formula  symmetry  case  theory  result
RbB5O6(OH)4·2H2O  Aea2  -  r2SCAN+rVV10 and r2SCAN  maximum harvesting FOM (e_31,f)²/(ε_0ε_r) 0.64 GPa
BiCuSF2  Cmcm  electrons  HSE06 with spin–orbit coupling  Seebeck coefficient (1e+18 cm⁻³ doping, 900 K) -610 μV/K; Seebeck coefficient (1e+19 cm⁻³ doping, 900 K) -413 μV/K; Seebeck coefficient (1e+20 cm⁻³ doping, 900 K) -229 μV/K; Seebeck coefficient (1e+21 cm⁻³ doping, 900 K) -102 μV/K